formula  functional  Si···Cl separation in the product after cleavage of this bond [Å]  Mayer bond order of the broken Si-Cl bond in the product  length of the new tungsten–chlorine bond in the reaction product [Å]  Mayer bond order (MBO) of the newly formed W–Cl bond in the product  length of the new silicon–oxygen bond in the reaction product [Å]  Mayer bond order (MBO) of the newly formed Si–O bond in the product
gas-phase addition WO2Cl2 + SiCl(CH3)3 → WO(Si(CH3)3(O))Cl3  ωB97X-D3(BJ)  4.91  0.00  2.30  1.09  1.70  0.88